First-principles data

At the RPBE on rescaled r²SCAN geometries level, the point defect I$_{i}$ in cubic IrAl [Pm$\bar{3}$m] (HI and H$_{2}$ partial pressures of 1 bar each, compound formation neglected) (remark: not checked against measurements; the real crystal is probably full of vacancies, unlike this ideal one; the small cell strains the interstitial, raising its energy) shows a log10 of the solubility in I atoms per host atom (100 °C) of -181.5, a log10 of the solubility in I atoms per host atom (400 °C) of -102.9 and a log10 of the solubility in I atoms per host atom (800 °C) of -66.3. According to r2SCAN, interstitial I in Ti2N [P42/mnm] (under 1 bar of I2, if no compound forms) (remark: not checked against measurements; the lowest interstitial has a host atom off its site, which may take a high barrier to reach; in the undisturbed crystal it would dissolve less, bind to vacancies more strongly and perhaps move faster; the small cell strains the interstitial, raising its energy) has a log10 of the solubility in I atoms per host atom (100 °C) of -97.7, a log10 of the solubility in I atoms per host atom (400 °C) of -56.3 and a log10 of the solubility in I atoms per host atom (800 °C) of -37.0. According to RPBE on rescaled r²SCAN geometries, the point defect I$_{i}$ in cubic wolfram [Pm$\bar{3}$n] (I2 partial pressure of 1 bar, provided no compound precipitates) (remark: not checked against measurements; the small cell strains the interstitial, raising its energy) has a log10 of the solubility in I atoms per host atom (100 °C) of -163.4, a log10 of the solubility in I atoms per host atom (400 °C) of -92.7 and a log10 of the solubility in I atoms per host atom (800 °C) of -59.9. According to RPBE on rescaled r²SCAN geometries, one iodine atom captured by a single vacancy in cubic aluminium [Fm$\bar{3}$m] (vacancies in thermal equilibrium, I2 partial pressure of 1 bar, neglecting compound formation) (remark: not checked against measurements) has a log10 of the solubility in I atoms per host atom (100 °C) of -46.8, a log10 of the solubility in I atoms per host atom (400 °C) of -27.9 and a log10 of the solubility in I atoms per host atom (800 °C) of -19.1.